Calculated properties

With r2SCAN with independent particles and r2SCAN's gap, at long wavelengths, we obtain for LiCa2NS (space group P4/mmm, tetragonal) (gap: own, wavelength: 589, thickness: 500) a n(0) (IPA) of 2.34 and a Δn(ω→0) in the IPA of 0.199.